Simulation summary

compound; system; method; remark; quadrupole coupling C_Q of ¹⁷O [MHz]; field-gradient asymmetry η
reduced-density amorphous InGaZnO4 (ρ = 5.24 g cm⁻³); "O atom (bonded to 1 Ga and 3 Zn; to 1 Ga and 2 Zn without the defect; 3.22 Å from the defect) at an O vacancy (charge 0; the missing O was bonded to 1 In, 2 Ga and 1 Zn; nearest metals Zn at 1.7 Å, Ga at 1.8 Å, Ga at 1.9 Å, In at 2.5 Å and Zn at 3.7 Å)"; DFT-r2SCAN; "such values missed their lab check; a learned potential made the glass; the sign means little, as η is near 1"; 1.51; 0.96